First-principles data

| Formula | Symmetry | Case | Method | Remark | Zr-91 spin-dipolar hyperfine constant A<sub>dip</sub> (A∥ = A<sub>iso</sub> + 2A_dip) [MHz] |
|---|---|---|---|---|---|
| monoclinic ZrO2 | P21/c | Mg on Zr's site next to Ta on Zr's site, charge 0, spin 1/2, about C1 symmetry, nucleus: Zr with 7 O at 2.06 to 2.26 Å, 2.26 Å from the atom with the most spin | r²SCAN on HSE06 geometries | this charge is never the stable one; the isotropic part lacks core polarization; in a test radical the isotropic part was over 25% off the all-electron value | 0.37 |